Simulation summary

formula & system & theory & remark & result \\
\hline
α-quartz SiO2(0001) with 9.7 F per nm² & etch step (*O)SiF3 + CF4(g) → *OCF3 + SiF4(g) (CF4 breaking the last Si-O back bond; once the site has reacted with 1 HF), 1.44 nm² cell & HSE06-D3(BJ)//r2SCAN+rVV10 with a ωB97M-V cluster correction & r2SCAN+rVV10 missed its lab check on barriers & activation barrier (from the adsorbed state) 4.43 eV; transition-state energy (relative to the separated reactants) 4.30 eV; reverse barrier (from the adsorbed products) 4.32 eV; overall barrier (largest rise from any state to a later one, desorption included) 4.43 eV \\
aminated monoclinic HfO2(001), with 3.8 bridging NH2 and 3.8 bridging OH per nm² & reaction N-H* + SiH3(NiPr2) → N-SiH3* + HNiPr2 (first ligand exchange), 1.06 nm² surface cell & r2SCAN+rVV10 & this method missed its lab check on barriers & activation barrier (from the adsorbed state) 0.98 eV; transition-state energy (relative to the separated reactants) 0.23 eV; reverse barrier (from the adsorbed products) 0.52 eV \\
Si(100)-(2×1), with one H on each dimer atom & reaction Si-H* + Ga(NMe2)3 → Si-Ga(NMe2)2* + HNMe2 (ligand exchange on a hydrogen-ended surface), 1.18 nm² cell & r2SCAN+rVV10 & not checked against measurements & activation barrier (from the adsorbed state) 0.67 eV; transition-state energy (relative to the separated reactants) -0.02 eV; reverse barrier (from the adsorbed products) 1.70 eV; overall barrier (largest rise from any state to a later one, desorption included) 0.97 eV \\
hydroxylated monoclinic ZrO2(-111), with 4.5 bridging OH per nm² & reaction O-H* + SiH2Cl2 → O-SiH2Cl* + HCl (first ligand exchange), 1.33 nm² cell & r2SCAN+rVV10 & this method missed its lab check on barriers; a higher saddle may lie on the way; the saddle covers only part of the step & activation barrier (from the adsorbed state) 0.62 eV; transition-state energy (relative to the separated reactants) -1.23 eV; overall barrier (largest rise from any state to a later one, desorption included) 1.58 eV \\
clean InP(110) slab & reaction Bi(CH3)3(g) → Bi(CH3)2* + CH3* (dissociative adsorption; Bi(CH3)2 goes to the P atom and CH3 to the In atom) at two bonded surface atoms (bare In and bare P), 1.47 nm² surface cell & r2SCAN+rVV10 & this method missed its lab check on barriers & activation barrier (from the adsorbed state) 1.31 eV; transition-state energy (relative to the separated reactants) 0.41 eV; reverse barrier 1.86 eV \\
(OH + H)/Ge(100)-(2×1) (one pair on each dimer, every OH on the same side of the row) & etch step (*Ge)2(*GeH)Ge(OH) + HF(g) + HF(g) → (*Ge)2GeF(OH) + *GeH2 + HF(g) (HF breaking the Ge-Ge dimer bond, with a second HF as the proton's relay), reacting Ge with initial Ge–O 1.80 Å and Ge–Ge 2.44, 2.45, 2.51 Å, 2.51 Å bond cleaved, 1.28 nm² supercell & rev-vdW-DF2//r2SCAN+rVV10 & r2SCAN+rVV10 missed its lab check on barriers; the relay never takes the proton & activation barrier (from the adsorbed state) 1.61 eV; transition-state energy (relative to the separated reactants) -0.02 eV; reverse barrier (from an intermediate) 1.29 eV \\
adsorbate-free GaP(110) & etch step (*P)2(*PBr)GaBr → the surface without it + GaBr(g) (GaBr leaving; once the site has reacted with 1 Br2), surface unit cell of 1.25 nm² & rev-vdW-DF2//r2SCAN+rVV10 & not checked against measurements; a spin crossing wasn't calculated; a structure isn't fully relaxed; it's only for a move to another site; its electronic state is in doubt; the saddle may be that of another motion & activation barrier 2.51 eV; reverse barrier (from the adsorbed products) 1.14 eV \\
otherwise adsorbate-free Si0.5Ge0.5(001)-2×1 & reaction Cl* + H* → HCl(g) (recombinative desorption) at the two atoms of one dimer (Si-Cl and Si-H), surface cell area 2.46 nm² & HSE06-D3(BJ)//r2SCAN+rVV10 & r2SCAN+rVV10 missed its lab check on barriers; a lower path may exist; one random arrangement of the alloy; the saddle may be that of another motion & activation barrier 2.76 eV; reverse barrier (from the adsorbed products) 0.06 eV; overall barrier (largest rise from any state to a later one, desorption included) 2.77 eV \\
β-Si3N4(0001) with 6.0 NH2 and 6.0 NH per nm² & reaction N-H* + InCp → N-In* + CpH (first ligand exchange), 1.50 nm² cell & HSE06-D3(BJ)//r2SCAN+rVV10 with a ωB97M-V cluster correction & r2SCAN+rVV10 missed its lab check on barriers & activation barrier (from the adsorbed state) 1.32 eV; transition-state energy (relative to the separated reactants) 0.82 eV; reverse barrier (from the adsorbed products) 0.51 eV; overall barrier (largest rise from any state to a later one, desorption included) 1.32 eV \\
otherwise H-covered AlN(0001) & reaction AlCH3(g) + NH2* → NH(AlH(CH3))* (insertion in a surface bond) at a surface Al atom, H on three top atoms in four, a neighbouring Al bears H, 1.00 nm² cell & RPBE//r2SCAN+rVV10 & not checked against measurements; a lower path may exist; the path was followed in a higher electronic state; the surface has already gained unpaired spins; the surface rearranged as it relaxed & activation barrier (from the adsorbed state) 0.67 eV \\
GaAs(110), with one OH on each top Ga and one H on each top As & reaction O-H* + Hf(NMe2)4 → O-Hf(NMe2)3* + HNMe2 (first ligand exchange), 1.35 nm² cell & ωB97M-V//r2SCAN+rVV10 & r2SCAN+rVV10 missed its lab check on barriers; a barrierless path may exist; a lower path may exist; a more strongly bound state lies off this path & activation barrier (from the adsorbed state) 0.05 eV \\
adsorbate-free rutile SnO2(110) & etch step *SnBr + HBr(g) → *SnBr-Br + H (on 1 O) (HBr splitting its H-Br bond; once the site has reacted with 1 HBr), 1.29 nm² supercell & RPBE//r2SCAN+rVV10 & not checked against measurements; a higher saddle may lie on the way; sensitive to the slab's thickness; the saddle covers only a later part of the step & activation barrier (from the adsorbed state) 0.31 eV; transition-state energy (relative to the separated reactants) 0.58 eV; overall barrier (largest rise from any state to a later one) 0.58 eV \\
bare Ni(111) surface & reaction H2O → OH* + H* (dissociative adsorption), surface cell area 0.83 nm² & rev-vdW-DF2//r2SCAN+rVV10 & r2SCAN+rVV10 missed its lab check on barriers & activation barrier (from the adsorbed state) 0.93 eV; transition-state energy (relative to the separated reactants) 0.51 eV; reverse barrier 1.26 eV \\
bare Ta(110) surface & reaction SiH4 → SiH3* + H* (dissociative adsorption), surface cell area 1.23 nm² & r2SCAN+rVV10 & this method missed its lab check on barriers; a lower path may exist; no saddle was found & activation barrier (from the start of the path) 0.00 eV \\
hydroxylated α-Al2O3(0001), with 15.3 bridging OH per nm² & reaction Fe(CO)5 → Fe(CO)4* + CO (neutral ligand's displacement), 1.37 nm² cell & ωB97M-V//r2SCAN+rVV10 & not checked against measurements & activation barrier (from the adsorbed state) 1.72 eV; transition-state energy (relative to the separated reactants) 1.08 eV; reverse barrier (from the adsorbed products) 0.83 eV; overall barrier (largest rise from any state to a later one, desorption included) 1.72 eV \\
SiO2 glass with six Si atoms per OH group (represented by Si36O75H6) & reaction Si-O + HBr → Si-Br + H-O of one molecule with one Si-O bond, for the bond with the lowest-lying transition state identified & r2SCAN+rVV10 & barely checked against measurements; the glass is a bond-switching model; probably about 0.2 eV too low, to judge by coupled cluster on molecules; a higher saddle may lie on the way & activation barrier (from the molecule's lowest state beside the bond) 1.13 eV \\